Computed values

I41/amd YPO4(100) contacted by Fm-3m Rh(110) by r2SCAN+rVV10 with HSE06 band edges (remark: this method failed a lab check: a barrier's change between two metals on one substrate) -> Ec − EF at the interface 3.63 eV, EF − Ev at the interface 4.24 eV